crystal  symmetry  theory  remark  net magnetic moment μ [μ_B/atom]
(H3O)Fe2O(AsF6)4F  Pmn21  r2SCAN+U+rVV10  -  0.00
ZnPtO2  P42/mmc, No. 131  r²SCAN  -  0.00
Nb8Fe7CoSb8  F-43m, No. 216  r²SCAN  -  0.00
ZrMo2N4  Immm, No. 71  r²SCAN  -  0.00
SnMo2O7  Cmmm, No. 65  r2SCAN+rVV10  the magnetic order is undecided  0.02
BaNi2HfO6  Pmna, No. 53  r2SCAN+U  -  0.00
P4O9  Pnma, No. 62  r2SCAN+rVV10  -  0.00
Sr3SnO4  Pca21, No. 29  r²SCAN  -  0.00
Zn2BeSe3  P31, No. 144  r2SCAN+rVV10  -  0.00
Sc2Co3Ni5  C2/m, No. 12  r²SCAN  -  0.60
V2CrH6  Immm, No. 71  r²SCAN  -  0.00
Bi2CuCoO6  P21/m, No. 11  r2SCAN+U+rVV10  -  0.00